First-principles data

At the rev-vdW-DF2 level, monoclinic In3Ag5O4 in Cm shows a mean distance from the Ag site to its 2 nearest neighbours of 2.086 Å.

According to PBEsol, SrAgFeO3 in P2/m has a mean distance from the Ag site to its 2 nearest neighbours of 2.046 Å.